DFT (r2SCAN) gives HgSiS (space group Pmn2_1) a Voigt–Reuss–Hill shear modulus of 8.91 GPa, an isotropic Young's modulus in the Voigt–Reuss–Hill (VRH) scheme of 23.42 GPa, a Poisson's ratio (Hill) of 0.314, a longitudinal acoustic velocity (polycrystalline average) of 2.314 km/s and a polycrystalline shear wave velocity of 1.205 km/s.

PET-OMat-S (machine-learned potential) predicts that the Zr-Cr-Ir-Pt compound Zr6Cr3IrPt2 (space group Cmmm) has a Voigt–Reuss–Hill shear modulus of 51.39 GPa, an isotropic Young's modulus in the Voigt–Reuss–Hill (VRH) scheme of 137.5 GPa, a max. Γ phonon freq. (computed cell) of 226.6 cm-1, an energy relative to the composition-weighted average of Zr2CrPt and Zr2CrIr in their P4/mmm forms of 1.983 meV atom⁻¹, a Poisson's ratio (Hill) of 0.338 and a longitudinal acoustic velocity (polycrystalline average) of 4.561 km/s.